Computed values

Tm6TlIn (space group Fm-3m); r²SCAN; volume: 27.0 Å³ per atom
Rb2Tl2In (space group I4/mmm); r2SCAN+rVV10; volume: 39.4 Å³ per atom